r2SCAN+D3(BJ) predicts that C₄H₂₀B₄I₂N₂O₆ in #2 (at a pressure of 3 GPa) has a shear modulus (Hill average) of 11.05 GPa, a Young's modulus (Hill average) of 29.47 GPa and a Poisson's ratio (Hill average) of 0.334.